clean tungsten (110) surface, ordered monolayer of the carboxylic acid C12H24O3 (R-COOH → RCOO* + ½ H2, R = 11-hydroxyundecyl), 1-molecule cell, 4.72 molecules/nm² by rev-vdW-DF2 → gauche defect count of the molecular tails 0 per cell, average number of bonds between adsorbate and surface, N_b 2 per molecule, average distance from the adsorbate's O to the surface W atoms it is bonded to 2.11 Å
gas-phase dissociation TiPhCl3⁻ → TiCl3⁻ + Ph by ωB97M-V//ωB97X-D3(BJ) (remark: not checked against measurements) → reaction energy for dissociation at 0 K 2.97 eV
Ge(111) with a single hydrogen atom chemisorbed on each first-layer germanium atom, etch step (*Ge)3GeH + HF(g) + HF(g) → (*Ge)3GeF + HF(g) + H2(g) (HF replacing H, with a second HF as the proton's relay), simulation cell of 1.25 nm² by r2SCAN+rVV10 (remark: not checked against measurements) → E_coads (both molecules before reaction, negative when bound) -0.56 eV, reaction energy from separated reactants to separated products -0.40 eV, reaction energy from separated reactants to adsorbed products -0.89 eV, combined desorption energy of the two volatile products 0.49 eV
amorphous indium gallium zinc oxide with an atomic ratio of In:Ga:Zn = 4:1:1, O atom (bonded to 3 In and 1 Ga; 3.72 Å from the defect) at an O vacancy (charge 0; the missing O was bonded to 3 In and 1 Zn; nearest metals In at 1.7 Å, In at 2.1 Å, Zn at 2.3 Å, In at 2.4 Å and Zn at 3.3 Å) by HSE06 on r2SCAN geometries (remark: such values missed their lab check; a learned potential made the glass; it may ionize in a larger cell) → ¹⁷O quadrupolar coupling constant C_Q 2.17 MHz
adsorbed SiCl₃OCH(CH₃)₂ on Si-terminated C54-TiSi₂(111) by detailed balance with unit sticking on rev-vdW-DF2 (remark: this method missed its lab check on binding energies) → base-10 logarithm of the desorption rate constant in s⁻¹ at 200 °C 11.8, base-10 logarithm of the desorption rate constant in s⁻¹ at 300 °C 12.7, base-10 logarithm of the desorption rate constant in s⁻¹ at 400 °C 13.3
reaction intermediate for cleavage of the In–O bond in In(OH)F(H₂O)-OIn(OH)₂(H₂O) (In₂O₃ cluster model) by H₃PO₄ in aqueous solution, 3 further explicit waters, etchant at 1 mol/L, a path on which the metal first binds the new group; at this point: with the bond whole and a new group other than water on the metal by ωB97M-V/SMD//B3LYP-D4 → Wiberg bond index (WBI) for the In-O bond to the departing group 0.38, central In atomic charge (IAO) 1.61 e, IAO atomic charge on the departing O atom -0.90 e
hydroxylated monoclinic ZrO2(-111), with 4.5 bridging OH per nm², reaction O-H* + Ru(EtCp)2 → O-Ru(EtCp)* + EtCpH (Ru(EtCp)2 = bis(ethylcyclopentadienyl)ruthenium) at a full inhibitor layer of butanal (bound by butanal + H* → C4H9O*; 3.0 per nm²), less one molecule per cell,, 1.33 nm² cell by HSE06-D3(BJ)//r2SCAN+rVV10 (remark: not checked against measurements; an unconfirmed saddle) → apparent barrier (transition state vs. separated reactants) 1.41 eV, surface reaction barrier starting from the adsorbed state 2.72 eV, increase in TS energy caused by the inhibitor, relative to the uninhibited surface, each at its best site 0.63 eV
C (Fd-3m), Mg on C's site, charge +1, 3 unpaired electrons by DFT-r2SCAN → shortest Mg–C distance around Mg (×4) 1.87 Å, harmonic magnesium–carbon stretch constant for the 4 closest carbon atoms 20.5 eV/Å²
a-SiO₂ (4.1 OH/nm²), reaction O-H* + Hf(OtBu)4 → O-Hf(OtBu)3* + tBuOH (Hf(OtBu)4 = tetrakis(tert-butoxo)hafnium) at a full inhibitor layer of acetic acid (bound by AcOH + OH* → C2H3O2* + H2O; 3.4 per nm²), 1.45 nm² surface unit cell, gas-phase pressure of 10 Pa by transition-state theory on HSE06-D3(BJ)//r2SCAN+rVV10 (remark: not checked against measurements; an unconfirmed saddle; one patch of a glass that a learned potential made; the slab has a lower form; with estimated vibrations) → Arrhenius activation energy at 250 °C, relative to the adsorbed state 0.97 eV, log10(k/s⁻¹) from the adsorbed state at 250 °C 3.7, log10 of the reactive sticking coefficient at 250 °C -8.2
(110) 180° DW in the tetragonal phase of PbTiO₃ by r2SCAN+rVV10 (remark: this method missed its lab check) → domain wall width 2ξ from a tanh fit 2.7 Å
(In, Sb) co-doped anatase TiO₂ (4 In_Ti + 4 Sb_Ti in 8 f.u.), lowest-energy arrangement identified, zero stress, space group I-4m2, ideal anatase cell setting with a ≤ b by DFT (LDA) (remark: the same calculation in PBEsol on the r2SCAN+rVV10 structure missed its lab check) → high-frequency dielectric constant along a 4.20, relative permittivity at optical frequencies for E ∥ b 4.20, optical dielectric constant along the c axis 4.20
amorphous indium gallium zinc oxide with an atomic ratio of In:Ga:Zn = 5:1:6, Zn atom (bonded to 4 O at 1.91 to 2.14 Å), defect-free, melt-quenched sample 4 by LAK on r2SCAN geometries (remark: such values missed their lab check; a learned potential made the glass) → nuclear quadrupole coupling constant C_Q of ⁶⁷Zn 28.6 MHz